{"formula": "RhPtAl₂ intermetallic", "sg": "Fm-3m, No. 225", "xc": "r²SCAN", "crystallographic density Dx [g cm⁻³]": 10.58, "E_compound − E_competing phases [meV atom⁻¹]": 88, "cohesive energy [eV atom⁻¹]": 5.63, "electronic DOS g(EF) [per eV per atom]": 0.60}
{"formula": "NaMg₂InTe₄ (sodium magnesium indium telluride)", "sg": "I-42m, No. 121", "xc": "r²SCAN+rVV10", "crystallographic density Dx [g cm⁻³]": 4.09, "E_compound − E_competing phases [meV atom⁻¹]": 26, "cohesive energy [eV atom⁻¹]": 3.03}
{"formula": "EuHgSnS₄ (europium mercury tin sulfide)", "sg": "Ama2, No. 40", "xc": "r²SCAN+rVV10", "crystallographic density Dx [g cm⁻³]": 5.70, "E_compound − E_competing phases [meV atom⁻¹]": 62, "cohesive energy [eV atom⁻¹]": 3.69, "experiment": "EuHgSnS4 (orthorhombic): density 5.599 g/cm³ (single crystal, calculated from X-ray cell)"}
{"formula": "W3Re3Si2N6", "sg": "P3m1", "xc": "r²SCAN", "crystallographic density Dx [g cm⁻³]": 13.06, "E_compound − E_competing phases [meV atom⁻¹]": 36, "cohesive energy [eV atom⁻¹]": 6.66, "electronic DOS g(EF) [per eV per atom]": 0.23}
{"formula": "GdNiGa", "sg": "P-62m", "xc": "r²SCAN", "crystallographic density Dx [g cm⁻³]": 8.79, "E_compound − E_competing phases [meV atom⁻¹]": 20, "cohesive energy [eV atom⁻¹]": 4.42, "electronic DOS g(EF) [per eV per atom]": 0.58}
{"formula": "Zr2CI2", "sg": "P-3m1", "xc": "r²SCAN+rVV10", "crystallographic density Dx [g cm⁻³]": 6.49, "E_compound − E_competing phases [meV atom⁻¹]": -1, "cohesive energy [eV atom⁻¹]": 5.59, "electronic DOS g(EF) [per eV per atom]": 0.15}
{"formula": "caesium bromate (CsBrO₃)", "sg": "R3m, No. 160", "xc": "GGA-PBE", "crystallographic density Dx [g cm⁻³]": 3.89, "E_compound − E_competing phases [meV atom⁻¹]": 84, "cohesive energy [eV atom⁻¹]": 2.93}
{"formula": "Cu₂ZnO₃ (copper zinc oxide)", "sg": "I-4m2, No. 119", "xc": "r²SCAN", "crystallographic density Dx [g cm⁻³]": 5.94, "E_compound − E_competing phases [meV atom⁻¹]": 38}